{"compound": "amorphous Ga2O3", "system": "O atom (neighbours Ga at 1.85 Å (which has 4 O), Ga at 1.92 Å (5 O), Ga at 1.95 Å (5 O)), defect-free, quenched sample 8", "method": "r2SCAN ΔSCF", "remark": "not checked against measurements; a learned potential made the glass", "core-level O 1s binding-energy shift (relative to its element's mean in the defect-free film) [eV]": -0.19}
{"compound": "monoclinic ZrO2", "space_group": "P21/c", "system": "Ge on Zr's site next to Sr on Zr's site, charge -2, atom: O with 1 Ge at 1.81 Å, 1 Zr at 2.10 Å and 1 Sr at 2.39 Å, 1.8 Å from the defect", "method": "HSE06 ΔSCF on r2SCAN geometries", "remark": "such values missed their lab check", "core-level O 1s binding-energy shift (relative to the same site in the perfect crystal) [eV]": -0.58, "core-level O 1s binding-energy shift (relative to the mean over O's sites in the perfect crystal) [eV]": -0.83}